First-principles data

- a free-standing (101) film of 5 cation layers cut from tetragonal (P42/nmc) Hf0.5Zr0.5O2, indexed on a 3.6 × 3.6 × 5.2 Å cell, Hf and Zr in alternate planes, with 6 H2O taken up on each face per 45 Å² cell: r²SCAN+rVV10 (remark: this method missed its lab check) γ_surf (mean of both faces, relative to the crystal and free H2O at 0 K) -0.87 J/m², [E(slab + n H2O) − E(bare slab) − n E(H2O)]/n -1.113 eV
- polar Pca2₁ phase of Hf0.5Zr0.5O2 with 3.12 cat.% Ca and compensating vacancies on 1.56% of O sites, (001) film, +2% biaxial strain, Zr16Hf15CaO63 SQS cell, single domain, axis 1 = long axis, axis 3 ∥ P (fluorite reference): r²SCAN+rVV10 (remark: not checked against measurements) e33 piezoelectric coefficient -1.99 C/m², e31 piezoelectric coefficient -2.67 C/m², e32 piezoelectric coefficient -1.92 C/m², e15 piezoelectric coefficient -0.50 C/m², e24 piezoelectric coefficient 0.46 C/m²
- adsorbate-free Ru (0001) facet, I atom (bonded to 3 Ru of the surface) of reacted HI (split into I (on Ru) and H (on Ru)), adsorbate coverage of 0.99 per nm²: r²SCAN ΔSCF on r²SCAN+rVV10 geometries (remark: not checked against measurements; other products may be lower) I 3d5/2 binding energy shift relative to I bonded to H in gas-phase HI (work function of the adsorbate-free surface added) -2.60 eV, initial-state contribution to the I 3d5/2 core-level shift relative to I bonded to H in gas-phase HI, with the work function of the adsorbate-free surface added 1.28 eV, final-state term of ΔBE(I 3d5/2) vs. I bonded to H in gas-phase HI, after adding the work function Φ of the adsorbate-free surface -3.88 eV
- the gas-phase dissociative ionization e⁻ + CHF2CF2 → CHF2⁺ + CF2 + 2 e⁻, parent molecule: 1,1,2,2-tetrafluoroethyl radical: r²SCAN-D4//ωB97X-D3(BJ) (remark: not checked against measurements) 0 K thermochemical threshold energy 11.29 eV